LaBi2Sb2 [No. 63] / DFT-LDA / formation energy: -0.47 eV/atom
Ba2IrO4 [I4/mmm], Se substituting for O (next to 1 Ir), 1 in 20 / GGA-PBEsol / substitution energy: 2.98 eV
Na2ScSbSe4 [No. 10], Sb-site Sn, 1 in every 4 substituted / rVV10 (remark: doubtful: it includes the strain energy of another functional's geometry) / substitution energy: -0.12 eV
Ca3Ag2Zn [No. 123], Ca-site Sc (next to 4 Ag and 4 Zn), 1 in every 12 substituted / MACE-MPA-0 (machine-learned potential) / substitution energy: 0.13 eV